Within r2SCAN+rVV10, CF on H-terminated Si(111), all top-layer Si dangling bonds capped by H (coverage 0.87 per nm², reacted: CHF (with H from the surface, on Si)) is found to have a nonlocal correlation contribution to the adsorption energy (dispersion) of -0.11 eV.
Within r2SCAN with half a core hole, an O atom (neighbours Zn at 1.93 Å (which has 5 O), Zn at 1.95 Å (4 O), Ga at 2.05 Å (5 O), In at 2.47 Å (4 O); 3.47 Å from the defect) at an O vacancy (charge 0; the missing O was bonded to 1 In, 1 Ga and 1 Zn; nearest metals Ga at 1.5 Å, In at 1.8 Å, Zn at 2.5 Å, Ga at 3.3 Å and Ga at 3.5 Å) in a-In–Ga–Zn–O with cation ratio In:Ga:Zn = 1:4:1 (broadening width 1 eV, energies corrected to reproduce the experimental peak in ZnO) (remark: such values missed their lab check; a learned potential made the glass) is found to have a leading-edge position of the O K-edge XAS at σ_abs = 0.25 Mb of 531.76 eV, an absorption-weighted mean photon energy ⟨E⟩ at the O K edge from 528 to 548 eV of 538.71 eV, an oxygen K-edge absorption peak energy (1st of 3 peaks) of 535.0 eV, an energy of the 2nd of 3 peaks in the O K-edge XANES of 538.0 eV and a photon energy at the 3rd of 3 O K-edge absorption maxima of 546.2 eV.
the reaction PtO(Cp)* → Pt(Cp)* + O* on Pt(111) was studied in RPBE//rev-vdW-DF2 (remark: this method puts whole depositions too far uphill; an adsorbate's ring lies on the surface, and has nearly left its metal), where its ΔE of reaction with adsorbates at infinite separation equals -0.97 eV.
sphalerite-type GaN with Mg and Mo occupying 12.5% and 4.17% of the cation sublattice, respectively (zero stress, one Ga₄₀Mg₆Mo₂N₄₈ special quasirandom structure (SQS)) was studied in DFT (PBEsol) (remark: not checked against measurements), where its lattice parameter a equals 4.538 angstrom.
Within RPBE ΔSCF on r2SCAN+rVV10 geometries, an Al atom (bonded to C and 2 Cl, and to 3 Cu of the surface) of intact adsorbed AlMeCl2 on pristine copper (111) substrate (adsorption density 1.14 nm⁻²) (remark: not checked against measurements) is found to have a core-level Al 2p3/2 binding-energy shift (relative to Al bonded to C and 2 Cl in gaseous AlMeCl2, after adding the adsorbate-free surface's work function) of -3.43 eV.
Within hybrid DFT (HSE06), a pair made of boron on the silicon site and aluminum on the silicon site in beta-Si₃N₄ (charge -1, spin 1/2, about Cs symmetry, nucleus: Si with 4 N at 1.71 to 1.78 Å, 1.78 Å from the atom with the most spin) (remark: the isotropic part lacks core polarization) is found to have a ²⁹Si A-tensor principal component of least magnitude of 28.9 MHz, a ²⁹Si principal hyperfine coupling constant (intermediate in magnitude) of 30.1 MHz and a largest-magnitude principal value of the ²⁹Si hyperfine tensor of 30.7 MHz.
S on O's site next to Sn on Si's site in alpha-quartz SiO2 (P3221) (charge +3, spin 1/2, about C1 symmetry) was studied in PBEsol on HSE06 geometries, where its spin population summed over all O atoms equals 0.40 electrons, its spin population summed over all S atoms equals 0.59 electrons, its spin population summed over all Si atoms equals 0.01 electrons and its spin population summed over all Sn atoms equals 0.00 electrons.
Within rev-vdW-DF2, the elementary step cyclo-CH(O)CHCHCHCH* → (Cp)* + O* over Rh(100) is found to have a TS O···C distance (bond cleavage) of 2.01 angstrom, a magnitude of the TS imaginary frequency with the slab atoms held fixed of 376 cm^-1, a net Bader charge of the adsorbate at the transition state of -0.76 e and a zero-point energy contribution to the forward activation barrier of -0.10 eV.
Within LAK with a full core hole on r2SCAN geometries, the mean spectrum of 8 random O atoms in amorphous ternary oxide containing gallium and zinc in a mole ratio of 1 to 1 (pristine structure from quench run 8, 1 eV line broadening, absolute energy scale set by the measured peak of ZnO) (remark: not checked against measurements; a learned potential made the glass) is found to have a height of the only peak in the O K-edge absorption cross-section of 1.22 Mb.
the splitting of surface-bound AlCl₃ into surface-bound AlCl₂ and Cl on the Al/Co-terminated (110) face of CoAl already carrying 14.3 adsorbed aluminum atoms per square nanometer (A = 0.91 nm²) was studied in rev-vdW-DF2, where its TS Al···Cl distance (bond cleavage) equals 2.92 angstrom, its magnitude of the TS imaginary frequency with the slab atoms held fixed equals 123 cm^-1, its net Bader charge of the adsorbate at the transition state equals -1.52 e and its zero-point energy contribution to the forward activation barrier equals -0.01 eV.
Within rev-vdW-DF2, an ordered monolayer of the amine C12H27N (R-NH2 → RNH2*, R = dodecyl) on bare Al(111) (4.84 molecules per nm², 1 per cell) (remark: this kind of calculation missed its lab check; such changes were mostly too negative; a thicker slab binds a little more weakly; its size may be too small, as electrons can leak through the layer) is found to have a change in work function after coating (Δφ) of -2.65 eV.
An O atom (bonded to 1 In and 3 Zn; 2.77 Å from the defect) at interstitial H (charge -1; as a hydroxyl; nearest metals Zn at 2.3 Å, Zn at 2.4 Å, Zn at 2.4 Å, In at 2.7 Å and Zn at 2.8 Å) in amorphous ternary oxide containing indium and zinc in a mole ratio of 1 to 3 was studied in DFT (r2SCAN) (remark: such values missed their lab check; a learned potential made the glass; it may ionize in a larger cell; metals trap two of the electrons, and in HSE06 such forms are almost never as stable as charge +1; includes a lasting rearrangement of the glass), where its ¹⁷O quadrupolar coupling constant C_Q equals 3.00 MHz and its quadrupolar asymmetry parameter ηQ equals 0.75.
Within r2SCAN+rVV10, the (11-20) surface of α (corundum, R-3c) Ga2O3 (Δμ(H2O) = -1.0 eV vs. the isolated molecule at 0 K, lowest surface-energy termination found) (remark: not checked against measurements) is found to have a θ_H2O of 10.3 H2O per nm².
the reaction Si2Cl6* → 2 SiCl3* on Si-terminated PtSi(011) (axes b < a < c) precovered with 3.8 PF3 per nm² (A = 1.58 nm²) was studied in rev-vdW-DF2 (remark: this method missed its lab check on clean surfaces' barriers; the layer has a lower arrangement that the search missed; the surface itself rearranges; only an estimate, as no saddle converged; the clean surface's value is doubtful; it binds differently on the clean surface), where its change in apparent activation energy relative to the clean surface, both measured from the gas phase equals 0.65 eV.
A pair made of boron on the silicon site and boron on the carbon site in 3C-SiC (3C polytype, charge +1, spin 1/2, about Cs symmetry, nucleus: Si with 3 C at 1.87 to 1.90 Å and 1 B at 1.93 Å, 1.93 Å from the atom with the most spin) was studied in r2SCAN on HSE06 geometries (remark: probably depends on the cell's size; the isotropic part lacks core polarization), where its ²⁹Si Fermi contact term equals 16.2 MHz and its silicon-29 dipolar hyperfine coupling constant (A∥ − A_iso)/2 equals 0.74 MHz.
an As dangling bond (backed by one As, one Ga and one In) with Se in place of the As near the interface of Al2O3 on As-terminated In0.5Ga0.5As(001) (0.9 Å into the In0.5Ga0.5As from interface 1, the upper As-terminated (001) face of In0.5Ga0.5As against Al2O3) was studied in hybrid DFT (HSE06) (remark: one site in one model; one charge is only metastable; this method missed its lab check), where its E(0/-1) − EV, with EV of In₀.₅Ga₀.₅As equals 0.87 eV.